Computed values

We ran r²SCAN+rVV10 on CaO₂(001) on top of PbTi₃O₇(001) and found that its W_sep is 0.91 J m⁻², its minimum distance across the interface d_min is 1.93 Å and its dipole potential step across the interface is -0.88 eV.
We ran r²SCAN+rVV10 on PdCoO₂(0001) on top of Ge₂Sb₂Te₅(0001) (remark: this method failed a lab check: work of separation) and found that its W_sep is 2.49 J m⁻².
We ran r²SCAN with HSE06 band edges on the Cr₃Si/β-Ga₂O₃(001) contact (remark: this method failed its lab check) and found that its ΦBn is 0.85 eV and its ΦBp is 3.34 eV.
When CuAlTe₂(110) covered by Sc₂S₃(001) is calculated with r²SCAN+rVV10 with HSE06 band edges, the valence band discontinuity ΔEv (positive if higher in Sc₂S₃) is -1.18 eV and the conduction band discontinuity ΔEc (positive if higher in Sc₂S₃) is -1.36 eV.
When the Ga0.375In0.625P/In0.4375Al0.4375Ga0.125P heterojunction, coherently strained to (001)-oriented Ga0.375In0.625P is calculated with HSE06 with spin–orbit coupling, the conduction band discontinuity ΔEc (positive if higher in In₀.₄₃₇₅Al₀.₄₃₇₅Ga₀.₁₂₅P) is 0.151 eV, the valence band discontinuity ΔEv (positive if higher in Ga0.375In0.625P) is 0.177 eV, the calculated band gap of Ga0.375In0.625P is 1.714 eV and the calculated band gap of In₀.₄₃₇₅Al₀.₄₃₇₅Ga₀.₁₂₅P is 2.042 eV.
We ran r²SCAN+rVV10 with HSE06 band edges on AlInP₂(100) [zincblende (110)] covered by Sr₃V₂O₈(0001) and found that its valence band discontinuity ΔEv (positive if higher in Sr₃V₂O₈) is -2.44 eV and its conduction band discontinuity ΔEc (positive if higher in Sr₃V₂O₈) is 0.60 eV.
When P63/mmc NiSb(10-10) on Pnna GeAsSe(001) is calculated with r²SCAN+rVV10, the minimum distance across the interface d_min is 3.30 Å and the dipole potential step across the interface is 0.13 eV.
When the GaN(101̄0) (wurtzite structure)/Au(001) interface is calculated with r²SCAN+rVV10, the interfacial separation is 2.20 Å.
We ran r²SCAN+rVV10 with HSE06 band edges on ScAs(100) on top of AgInSe₂(103) (remark: this method failed a lab check: a barrier's change between two metals on one substrate) and found that its ΦBn is 0.25 eV and its ΦBp is 0.63 eV.
When Rb₂PtCl₆(110) on top of Si₃Ge(112) [diamond structure (110)] is calculated with r²SCAN+rVV10, the W_sep is 0.65 J m⁻², the minimum distance across the interface d_min is 2.11 Å and the dipole potential step across the interface is 1.22 eV.
When SrGa₄(101) on top of Ba₂TiO₄(010) is calculated with r²SCAN+rVV10, the minimum distance across the interface d_min is 2.34 Å and the dipole potential step across the interface is 1.44 eV.
When F-43m CuBr(110) on P-4m2 AlGaAs2(100) [zincblende (110)] is calculated with r²SCAN+rVV10, the W_sep is 1.07 J m⁻², the closest atomic contact across the interface is 2.29 Å and the potential energy step across the interfacial dipole layer is -0.26 eV.
When AlAs(100) on top of Cu₂CdSnTe₄(001) is calculated with r²SCAN+rVV10, the W_sep is 0.62 J m⁻², the minimum distance across the interface d_min is 2.36 Å and the dipole potential step across the interface is 0.61 eV.
When the SrSi/Si(100) contact, with interfacial In is calculated with r²SCAN with HSE06 band edges (remark: this method failed its lab check), the ΦBn is 0.36 eV and the ΦBp is 0.76 eV.
We ran r²SCAN+rVV10 on ZrS₃(001) on top of Bi₂Se₃(0001) and found that its W_sep is 0.29 J m⁻², its minimum distance across the interface d_min is 3.59 Å and its dipole potential step across the interface is -0.08 eV.
We ran r²SCAN+rVV10 on CuS₂(110) on top of hexagonal GaN(112̄0) (remark: this method failed a lab check: work of separation) and found that its W_sep is 0.84 J m⁻².
When ZrRu(100) on top of rhombohedral Ga₂O₃(011̄2) is calculated with r²SCAN+rVV10 with HSE06 band edges (remark: this method failed a lab check: a barrier's change between two metals on one substrate), the ΦBn is 0.76 eV and the ΦBp is 3.88 eV.
When substitutional Al on the Si site at the GaP/Si(001) interface (0.84×10¹⁴ per cm²) is calculated with r²SCAN, the energy change on moving the impurity from bulk silicon to the interface is -1.00 eV.
We ran r²SCAN+rVV10 on I4/mmm TiAl3(001) on R-3m YOF(0001) and found that its minimum distance across the interface d_min is 2.06 Å and its dipole potential step across the interface is 1.53 eV.
When the YCu₂/4H-SiC(0001) contact is calculated with r²SCAN with HSE06 band edges (remark: this method failed its lab check), the ΦBn is 1.20 eV and the ΦBp is 1.94 eV.
We ran r²SCAN on the Tm/InP(100) contact and found that its specific interface energy γi is -3.29 J m⁻².
When Mo2C on InGaAs2(110) is calculated with r²SCAN with HSE06 band edges (remark: this method failed a lab check: a barrier's change between two contacts on one III–V crystal; this method failed a lab check: a barrier's change between two nitrides or other such compounds on Si or Ge), the ΦBn is -0.38 eV and the ΦBp is 0.90 eV.
When the SnSb₂Te₄/InSe vdW heterojunction is calculated with r²SCAN+rVV10 with HSE06 band edges, the conduction band discontinuity ΔEc (positive if higher in SnSb₂Te₄) is -0.377 eV.
We ran r²SCAN on SbW on amorphous SiO2 (remark: a learned potential made the glass) and found that its effective work function is 4.399 eV, its vacuum work function of the separated metal slab is 4.413 eV and its W_sep (unrelaxed) is 0.029 J m⁻².